{"compound": "C8H6ClN", "space_group": "P-1", "method": "rVV10", "remark": "doubtful", "directional harmonic mean hole mass ⟨1/mh*⟩⁻¹ [m₀]": 7.526}
{"compound": "C₁₃H₁₀N₄O₅", "space_group": "C2, No. 5", "system": "+3% (010) biaxial strain, out-of-plane dimension fixed", "method": "r2SCAN+D3(BJ)-ATM", "remark": "doubtful", "directional harmonic mean hole mass ⟨1/mh*⟩⁻¹ [m₀]": 5.635}
{"compound": "SrGeF6", "space_group": "R-3m", "method": "SCAN", "directional harmonic mean hole mass ⟨1/mh*⟩⁻¹ [m₀]": 2.750}
{"compound": "C₂H₆N₄Se₂", "space_group": "P2₁/c, No. 14", "system": "ε_biax = +1.5% in the (001) plane", "method": "rVV10", "directional harmonic mean hole mass ⟨1/mh*⟩⁻¹ [m₀]": 1.244, "energy difference ΔE with respect to the unstrained lattice [meV/atom]": 0.451, "average in-plane normal stress (+ tensile, − compressive) [GPa]": 0.399}
{"compound": "In3GaSe4", "space_group": "P3m1", "system": "-1.6% uniaxial strain along [11-20]", "method": "LDA", "directional harmonic mean hole mass ⟨1/mh*⟩⁻¹ [m₀]": 0.119}
{"compound": "demicheleite-(Br) (bismuth thiobromide)", "system": "ε_biax = +3.6% in the (010) plane", "method": "LDA", "remark": "doubtful", "directional harmonic mean hole mass ⟨1/mh*⟩⁻¹ [m₀]": 1.409}
{"compound": "Na2TlNbO4", "space_group": "I-42m", "method": "PBEsol", "directional harmonic mean hole mass ⟨1/mh*⟩⁻¹ [m₀]": 1.957}
{"compound": "SrGe₂I₆", "space_group": "C2/m, No. 12", "system": "ε_biax = -1% in the (001) plane", "method": "LDA", "remark": "doubtful", "directional harmonic mean hole mass ⟨1/mh*⟩⁻¹ [m₀]": 0.845}
{"compound": "Al₆PAs₂Sb₃", "space_group": "Cm, No. 8", "method": "LDA", "directional harmonic mean hole mass ⟨1/mh*⟩⁻¹ [m₀]": 0.224}
{"compound": "Hf₂Au₄Se₅S", "space_group": "Pm, No. 6", "method": "TASK", "directional harmonic mean hole mass ⟨1/mh*⟩⁻¹ [m₀]": 0.397, "median optical excitation energy [eV]": 3.725}
{"compound": "tristrontium aluminate", "space_group": "I4/mmm, No. 139", "system": "ε_biax = -2.4% in the (100) plane", "method": "r2SCAN", "directional harmonic mean hole mass ⟨1/mh*⟩⁻¹ [m₀]": 1.090, "energy difference ΔE with respect to the unstrained lattice [meV/atom]": 9.796, "average in-plane normal stress (+ tensile, − compressive) [GPa]": -5.114}
{"compound": "Ca2AgBiSe4", "space_group": "P2/m", "method": "PBEsol", "directional harmonic mean hole mass ⟨1/mh*⟩⁻¹ [m₀]": 0.369, "arithmetic mean of the Voigt and Reuss shear moduli [GPa]": 25.77, "isotropic Young's modulus in the Voigt–Reuss–Hill (VRH) scheme [GPa]": 67.37, "Voigt-Reuss-Hill Poisson ratio ν_VRH": 0.307, "longitudinal sound velocity vl (polycrystalline) [km/s]": 3.948}
{"compound": "SnGeSTe", "space_group": "Pm, No. 6", "system": "ε_[010] = +3%, uniaxial", "method": "TPSS", "directional harmonic mean hole mass ⟨1/mh*⟩⁻¹ [m₀]": 0.238}
{"compound": "C₁₆H₆S₆", "space_group": "C2/c, No. 15", "system": "at a pressure of 6 GPa", "method": "r2SCAN+D3(BJ)-ATM", "directional harmonic mean hole mass ⟨1/mh*⟩⁻¹ [m₀]": 0.833}
{"compound": "Bi₂Ba₅OS", "space_group": "P4/mmm, No. 123", "method": "SCAN", "directional harmonic mean hole mass ⟨1/mh*⟩⁻¹ [m₀]": 0.215}
{"compound": "K3LuH2F4", "space_group": "C2/m", "method": "vdW-DF-C09", "directional harmonic mean hole mass ⟨1/mh*⟩⁻¹ [m₀]": 1.681}
{"compound": "Al₅In₂P₇", "space_group": "R3m, No. 160", "method": "r2SCAN", "directional harmonic mean hole mass ⟨1/mh*⟩⁻¹ [m₀]": 0.389}
{"compound": "KCs₂HS₂O₈", "space_group": "C2/m, No. 12", "system": "with the lattice vectors of Cs₂KHSe₂O₈", "method": "PBEsol", "remark": "doubtful", "directional harmonic mean hole mass ⟨1/mh*⟩⁻¹ [m₀]": 7.384}
{"compound": "C₂I₄O₂Pt₂", "space_group": "C2/c, No. 15", "system": "ε_biax = -2.25% in the (001) plane", "method": "HSE06+D3(BJ)", "remark": "doubtful", "directional harmonic mean hole mass ⟨1/mh*⟩⁻¹ [m₀]": 2.100}
{"compound": "AlBiLa₂O₆", "space_group": "I4/m, No. 87", "method": "r2SCAN", "directional harmonic mean hole mass ⟨1/mh*⟩⁻¹ [m₀]": 2.518, "median optical excitation energy [eV]": 7.421}
{"compound": "C6H12S2", "space_group": "P-1", "method": "rVV10", "remark": "doubtful", "directional harmonic mean hole mass ⟨1/mh*⟩⁻¹ [m₀]": 4.874}
{"compound": "BiAlKH", "space_group": "P3m1, No. 156", "method": "r2SCAN", "directional harmonic mean hole mass ⟨1/mh*⟩⁻¹ [m₀]": 0.142, "arithmetic mean of the Voigt and Reuss shear moduli [GPa]": 16.95, "isotropic Young's modulus in the Voigt–Reuss–Hill (VRH) scheme [GPa]": 41.55, "elastic stiffness c11 [GPa]": 69.25, "elastic stiffness c12 [GPa]": 20.36}
{"compound": "CdSiCl₆", "space_group": "R3̄, No. 148", "method": "optB86b-vdW", "directional harmonic mean hole mass ⟨1/mh*⟩⁻¹ [m₀]": 1.929}
{"compound": "KTlO", "space_group": "C2/m", "system": "-3.6% uniaxial strain along [010], other dimensions held", "method": "mBJ", "directional harmonic mean hole mass ⟨1/mh*⟩⁻¹ [m₀]": 1.472}